| formula | space group | system | theory | remark | result |
|---|---|---|---|---|---|
| ScTaB4 | Immm | - | DFT (PBEsol) | - | density of states within about 0.2 eV of the Fermi level 0.120 states/eV per atom; shear modulus (Hill average) 260.0 GPa; Young's modulus (Hill average) 587.5 GPa; Drude plasma energy (mean over directions) 4.380 eV; resistivity times mean free path, ρλ (mean over directions) 20.25 10⁻¹⁶ Ω m²; Poisson's ratio (Hill average) 0.130 |
| ordered Rb0.5K0.5TlBr2 | #10 | - | mBEEF | doubtful | hole mass (harmonic mean over directions) 1.388 m_e |
| VFe3 | Pm-3m | +0.5% uniaxial strain along [111] | SCAN | doubtful | volume 11.8 Å³ per atom |
| SrNiAlGe2 | I4mm | - | MACE-MPA-0 (machine-learned potential) | - | shear modulus (Hill average) 36.62 GPa; Young's modulus (Hill average) 93.63 GPa; elastic constant C11 116.9 GPa; elastic constant C12 40.08 GPa; elastic constant C13 48.62 GPa; elastic constant C33 127.0 GPa |